Simulation summary

tetragonal Cu4O3(O2) (P-4m2)
functional: DFT-PBEsol
density: 5.66 g/cm³
energy above competing phases: 100 meV/atom
states at Fermi level: 0.41 per eV per atom

MgZrF6 (Fm-3m)
functional: HSEsol
magnetic moment: 0.00 μB/atom